First-principles data

Compound & Symmetry & Theory & Energy of formation [eV/atom] \\
\hline
NaHgSb & F-43m & r²SCAN+rVV10 & -0.32 \\
triclinic Bi$_{2}$GaSnTe$_{6}$ & P$\bar{1}$ & r²SCAN+rVV10 & -0.25 \\